First-principles data

Calculations on the reaction [C2H2N3]* + HfCp(NMe2)3 → NMe2* + [C2H2N3]Hf(C5H5)(NMe2)2 (HfCp(NMe2)3 = (cyclopentadienyl)tris(dimethylamido)hafnium) at a full inhibitor layer of 1,2,4-triazole (bound by triazole + NH2* → C2H2N3* + NH3; 3.4 per nm²), less one molecule per cell, on a-Si3N4 surface bearing 4.3 NH2 groups and 4.3 NH groups per nm² (1.16 nm² cell) with r2SCAN+rVV10 (remark: one patch of a glass that a learned potential made; the slab has a lower form) yield a Bader charge on the reacting Si atom in the transition state of 3.05 e and a Bader charge on the reacting Hf atom in the transition state of 2.40 e.
With r2SCAN+rVV10, we obtain for the etch step (*O)SiF3 + PF3(g) → *OPF2 + SiF4(g) (PF3 breaking the last Si-O back bond; once the site has reacted with 2 HF) on OH-terminated amorphous SiO2 (4.1 OH nm⁻²) (at the Si that starts bonded to F at 1.56, F at 1.57, F at 1.57 and O at 1.60 Å, whose 1.60 Å bond breaks, 1.45 nm² cell) (remark: one patch of a glass that a learned potential made; one site of one small amorphous model; the surface is metastable, as it has a lower form; charges from the smooth valence density) a Bader charge on the reacting Si in the TS of 3.30 e, a Bader charge on the reacting O in the TS of -1.52 e, a Bader charge on the reacting P in the TS of 2.25 e and a Bader charge on the reacting F in the TS of -0.82 e.